Calculated properties

Ti3W5Ir2 (space group P4/mmm) | the RPA on formation and cohesion (on r2SCAN's orbitals) | cohesive energy by the RPA: 7.42 eV per atom
YRhSb (space group P63mc) | the RPA on formation and cohesion (on r2SCAN's orbitals) | cohesive energy by the RPA: 5.27 eV per atom | formation energy by the RPA: -1.05 eV per atom
Sc2Ir5AlB2 (space group Cmmm) | the RPA on formation and cohesion (on r2SCAN's orbitals) | cohesive energy by the RPA: 6.57 eV per atom | formation energy by the RPA: -0.71 eV per atom
Zr3Nb2Sn2Ge (space group Ima2) | the RPA on formation and cohesion (on r2SCAN's orbitals) | cohesive energy by the RPA: 5.88 eV per atom